First-principles data

SevenNet-0 (machine-learned potential) predicts that monoclinic BiSn2TeSe3 (C2, #5) has a bulk modulus of 15 GPa.
HISS gives LaFeC2 (Cc) a largest spin moment on one atom of 1.988 μB.